DFT results

formula	system	method	remark	initial-state adsorption energy Ead (negative for binding) [eV]	energy of reaction (infinitely separated reactants to product) [eV]	relative energy of the product at the best site found (separated reactants as zero) [eV]
α-quartz SiO2(10-10) surface with 7.6 vicinal Si-OH groups per nm²	etch step (*O)3SiF + H2O(g) → (*O)2SiF(OH) + *OH (H2O breaking the Si-O back bond), 1.31 nm² cell	r2SCAN+rVV10	not checked against measurements	-0.85	-0.34	-0.49